Calculated properties

DFT-PBE predicts that neutral H at an interstitial site in zinc aluminate spinel (28-atom cell, from the pure elements) has a formation energy E_f of 2.9 eV. SevenNet-l3i5 (machine-learned potential) gives a neutral Sn-on-Si antisite defect in trigonal ordered Sn0.375Si0.125Ge0.5 [P3m1] (32-atom cell, from the pure elements) a formation energy E_f of -0.1 eV. DFT-PBEsol gives a neutral As vacancy (next to 2 Ga and 2 In) in InGa2AlAs4 [P-4m2] (64-atom cell, from the pure elements) a formation energy E_f of 2.5 eV. PET-MAD-S 1.6 (machine-learned potential) gives a neutral In monovacancy (7-fold site) in cubic Pt3In7 [Im-3m] (40-atom cell, In-rich) a formation energy E_f of 1.5 eV. PET-OMat-S (machine-learned potential) predicts that a neutral Ir interstitial in Mo3IrCuAl3 [P3m1] (32-atom cell, from the pure elements) has a formation energy E_f of -2.2 eV. PET-OMat-S (machine-learned potential) predicts that a neutral N monovacancy (site 3 of 6) in monoclinic ordered In0.5Sc0.5N [Cm] (36-atom cell, from the pure elements) has a formation energy E_f of 1.8 eV. DFT-PBEsol gives a neutral Cd monovacancy in monoclinic CaCdSi2O6 [C2/c] (40-atom cell, from the pure elements) a formation energy E_f of 5.6 eV. MACE-MPA-0 (machine-learned potential) predicts that a neutral N monovacancy (next to 1 Al, 2 Sc and 3 Y) in monoclinic Y2ScAlN4 [P2/m] (32-atom cell, from the pure elements) has a formation energy E_f of 2.9 eV. PET-OMat-S (machine-learned potential) gives a neutral Ti vacancy in TiNbCo4 [F-43m] (24-atom cell, from the pure elements) a formation energy E_f of 2.8 eV. DFT-PBEsol predicts that neutral H at an interstitial site in orthorhombic strontium hafnate [Pnma] (40-atom cell, from the pure elements) has a formation energy E_f of 2.8 eV. DFT-PBE gives a neutral In-on-As antisite defect in zinc blende indium arsenide [F-43m] (32-atom cell, In-rich) a formation energy E_f of 1.7 eV. DFT-PBE predicts that a neutral Ni monovacancy (site 2 of 2) in tetragonal Ni3Si (trinickel silicide) [P4/mmm] (under +2% of biaxial strain in the (001) plane, 32-atom cell, Si-rich) has a formation energy E_f of 1.0 eV. DFT (LDA) predicts that a neutral Rb monovacancy in cubic CsRbSnCl6 [F-43m] (36-atom cell, from the pure elements) (remark: doubtful) has a formation energy E_f of 5.9 eV. DFT-PBE gives a neutral P-on-Al antisite defect (next to 3 As and 1 P) in trigonal ordered AlP0.5As0.5 [P3m1] (under +1.2% of biaxial strain in the (0001) plane, 36-atom cell, from the pure elements) a formation energy E_f of 2.6 eV. AM05 predicts that a neutral Sn vacancy in SnGe2SeTe2 [P3m1] (24-atom cell, from the pure elements) has a formation energy E_f of 0.8 eV. WC gives a neutral Bi vacancy (3-fold site) in LaBi2FeO6 [R3] (30-atom cell, from the pure elements) (remark: doubtful: it includes the strain energy of another functional's geometry) a formation energy E_f of 3.2 eV. DFT-PBEsol predicts that a neutral Ga monovacancy (site 6 of 8) in monoclinic Ga8P3As3Sb2 [Pm] (32-atom cell, from the pure elements) (remark: doubtful) has a formation energy E_f of 2.2 eV. DFT-r2SCAN predicts that a neutral W-on-Si antisite defect (site 3 of 4) in monoclinic ordered W0.75Mo0.25Si2 [P2/m] (24-atom cell, from the pure elements) has a formation energy E_f of 4.0 eV. PBE+D3 predicts that a neutral P monovacancy in triclinic AlGa3PAs2Sb [P1] (32-atom cell, from the pure elements) (remark: doubtful: it includes the strain energy of another functional's geometry) has a formation energy E_f of 3.1 eV. r²SCAN+rVV10 gives a neutral O interstitial in C15 Laves phase BaPd2 [Fd-3m] (24-atom cell, Ba-rich) (remark: doubtful: it includes the strain energy of another functional's geometry) a formation energy E_f of -1.2 eV. PET-MAD-S 1.6 (machine-learned potential) gives a neutral P monovacancy in trigonal In2GaPAs2 [P3m1] (24-atom cell, from the pure elements) a formation energy E_f of 2.9 eV. RPBE predicts that a neutral Cl-on-Ge antisite defect in tetragonal Zr2Ge2PCl [P4mm] (24-atom cell, from the pure elements) (remark: doubtful: it includes the strain energy of another functional's geometry) has a formation energy E_f of 1.4 eV. PET-OMat-S (machine-learned potential) gives a neutral Hf vacancy in Hf4Co7Ge6 [Im-3m] (34-atom cell, from the pure elements) a formation energy E_f of 2.9 eV. DFT-PBE predicts that a neutral Ge vacancy (site 2 of 2) in Ge3SiO8 [C2] (24-atom cell, from the pure elements) has a formation energy E_f of 8.7 eV. DFT-PBE gives a neutral Al monovacancy (6-fold site) in θ-alumina [C2/m] (30-atom cell, O-rich) (remark: doubtful: it includes the strain energy of another functional's geometry) a formation energy E_f of 4.9 eV. PET-MAD-S 1.6 (machine-learned potential) gives the neutral vacancy in tetragonal Au (gold) [I4/mmm] (under +1.6% of biaxial strain in the (001) plane, 27-atom cell, from the pure elements) a formation energy E_f of 0.5 eV. When Au (Fm-3m) is measured, the vacancy formation energy is 94.5 kJ/mol. DFT-PBEsol gives a neutral Ru-on-Y antisite in YRu3B2 [P6/mmm] (36-atom cell, from the pure elements) a formation energy E_f of 2.7 eV. DFT (LDA) predicts that a neutral W monovacancy in orthorhombic TaWN2 [Imm2] (32-atom cell, from the pure elements) (remark: doubtful: it includes the strain energy of another functional's geometry) has a formation energy E_f of -1.0 eV. PBE+D3(BJ) gives a neutral Te monovacancy (site 4 of 6) in monoclinic BiSb3Te6 [Cm] (30-atom cell, from the pure elements) a formation energy E_f of 1.6 eV. DFT (LDA) gives a neutral O monovacancy (next to 1 Ge and 2 Mg) in monoclinic MgGeO3 (magnesium metagermanate) [C2/m] (30-atom cell, from the pure elements) (remark: doubtful: it includes the strain energy of another functional's geometry) a formation energy E_f of 4.1 eV. rev-vdW-DF2 predicts that a neutral O monovacancy in beta-H2NiO2 (under +0.75% of biaxial strain in the (0001) plane, 45-atom cell, from the pure elements) has a formation energy E_f of 3.4 eV. r²SCAN+D4 predicts that a neutral Sr monovacancy in trigonal SrGa2H2 [P-3m1] (30-atom cell, from the pure elements) (remark: doubtful: it includes the strain energy of another functional's geometry) has a formation energy E_f of 4.0 eV.